Simulation summary

* AlC₂Hf₅ in P-6m2: PET-OMAD-S (machine-learned potential) lowest optical phonon frequency at Γ (imaginary shown as negative) 41.90 1/cm
* Al₂In₄PSb₅ in P3m1: GGA-PBEsol lowest optical phonon frequency at Γ (imaginary shown as negative) 23.44 1/cm
* H₄TeY₂ in R-3m: HSE lowest optical phonon frequency at Γ (imaginary shown as negative) 109.3 1/cm
* AgF₅Fr in C2/m, +1% biaxial strain parallel to (010): GGA-PBEsol lowest optical phonon frequency at Γ (imaginary shown as negative) 32.92 1/cm
* AgBr₄H₂Rb in I222: GGA-PBEsol lowest optical phonon frequency at Γ (imaginary shown as negative) 23.79 1/cm, mean electronic dielectric constant ε_∞ 3.395, mean long-wavelength refractive index 1.843
* YNi2Zn in R-3m: GGA-PBEsol lowest optical phonon frequency at Γ (imaginary shown as negative) 108.5 1/cm, basal-plane resistivity due to electron-phonon scattering at 300 K 10.75 μΩ·cm, ρ_ph(300 K) along c 32.14 μΩ·cm, λ 0.261, electron mean free path λ (300 K) 8.245 nm
* cubic perovskite BaMoO₃ in Pm-3m, uniaxial strain ∥ [001]: +0.5%: GGA-PBEsol lowest optical phonon frequency at Γ (imaginary shown as negative) 137.9 1/cm
* BiNaO₆Sn₂ in R3: GGA-PBEsol lowest optical phonon frequency at Γ (imaginary shown as negative) 122.2 1/cm, mean electronic dielectric constant ε_∞ 5.155, mean long-wavelength refractive index 2.271, signed birefringence (n_ε − n_ω) -0.097
* AlAs in P4/nmm: rev-vdW-DF2 lowest optical phonon frequency at Γ (imaginary shown as negative) 104.1 1/cm
* GeSe₂ in R-3m, with the lattice vectors of HfSe₂: HSE06+D3(BJ) lowest optical phonon frequency at Γ (imaginary shown as negative) 96.48 1/cm
* AlCsSe₃ in Cc, -0.8% biaxial strain parallel to (001): r²SCAN lowest optical phonon frequency at Γ (imaginary shown as negative) 29.35 1/cm
* BiO₁₂Y₆ in R-3, uniaxial strain ∥ [0001]: -2.4%: MACE-MPA-0 (machine-learned potential) lowest optical phonon frequency at Γ (imaginary shown as negative) 108.8 1/cm
* Fe₄PdZr in F-43m: r²SCAN lowest optical phonon frequency at Γ (imaginary shown as negative) 121.0 1/cm
* Bi₄Rh₄SSe₃ in R3, +1.6% [11-20] uniaxial strain, lateral dimensions fixed: PET-OMAD-S (machine-learned potential) lowest optical phonon frequency at Γ (imaginary shown as negative) 69.49 1/cm
* CaZrCl6 in Fm-3m: HSE lowest optical phonon frequency at Γ (imaginary shown as negative) -34.64 1/cm
* CaGeRh₃Sn in P-6m2: rev-vdW-DF2 lowest optical phonon frequency at Γ (imaginary shown as negative) -42.84 1/cm